DFT results

According to DFT-HSE06, cubic AlLuF6 (No. 225) has a theoretical bandgap energy of 9.52 eV.

According to DFT-PBE, monoclinic Re2Nd3B10 (No. 10) (remark: 4f levels left out) has a theoretical bandgap energy of 0.00 eV.

According to DD-r2SCANH with spin-orbit coupling, TiGe2O6 (Pbcn) has a theoretical bandgap energy of 4.82 eV.

According to DFT-HSE06, orthorhombic sodium tellurate(VI) (Na2TeO4) (No. 60) has a theoretical bandgap energy of 3.89 eV.

According to DFT-HSE06, monoclinic Cs6AsBr2Cl (No. 14) has a theoretical bandgap energy of 0.75 eV.

At the DFT-PBE level, tetragonal Pd4KB4 (No. 87) shows a theoretical bandgap energy of 0.00 eV.

According to DFT-HSE06, rhombohedral MgTl6O4 (No. 146) has a theoretical bandgap energy of 1.40 eV.

According to GW (G0W0@r2SCAN), trigonal ordered Cs0.5Na2.5As (No. 156) (start: r²SCAN) has a theoretical bandgap energy of 0.61 eV.

At the DFT-HSE06 level, triclinic Fe4Rb13O17 (No. 1) shows a theoretical bandgap energy of 1.79 eV.

According to DD-r2SCANH, hexagonal Ca4OF6 (No. 186) has a theoretical bandgap energy of 8.62 eV.

According to DFT-HSE06, rhombohedral sodium lutetium sulfide (NaLuS2) (No. 166) has a theoretical bandgap energy of 3.24 eV.

At the DFT-r2SCAN level, monoclinic ordered CsIn0.5Al0.5H3 (No. 12) shows a theoretical bandgap energy of 1.19 eV.

According to DFT-HSE06, monoclinic Ti2HgN2Cl4 (No. 15) has a theoretical bandgap energy of 1.59 eV.

According to DFT-HSE06, Ba2LaTaO6 (P21/c) has a theoretical bandgap energy of 5.11 eV.

According to DFT-r2SCAN, Li4BaS3 (I-42m) has a theoretical bandgap energy of 2.57 eV.

According to DFT-HSE06, rhombohedral ordered Rb1.5Li1.5Sb (No. 166) has a theoretical bandgap energy of 1.63 eV.

Experimentally, CuInSe2 (I-42d) has a band gap of 1.02 eV (chalcopyrite). At the r2SCAN+rVV10 level, chalcopyrite CuInSe2 (I-42d) shows a theoretical bandgap energy of 0.00 eV.

At the rev-vdW-DF2 level, monoclinic Mg(OH)2·H2O (No. 5) shows a theoretical bandgap energy of 3.21 eV.

According to DFT-HSE06, tetragonal Pb2BaF6 (No. 99) has a theoretical bandgap energy of 4.94 eV.

At the DFT-HSE06 level, IrCl2F4 (P-1) shows a theoretical bandgap energy of 2.03 eV.

According to DFT-HSE06, Rb2AgI (R-3m) has a theoretical bandgap energy of 2.01 eV.

According to DD-r2SCANH with spin-orbit coupling, Ca7Se6Cl2 (P4/mmm) has a theoretical bandgap energy of 3.80 eV.

At the DFT-HSE06 level, Na9Sm6NbO16 (P-42m) (remark: 4f levels left out) shows a theoretical bandgap energy of 5.29 eV.

At the DFT-HSE06 level, tetragonal NaRbS (No. 129) shows a theoretical bandgap energy of 3.47 eV.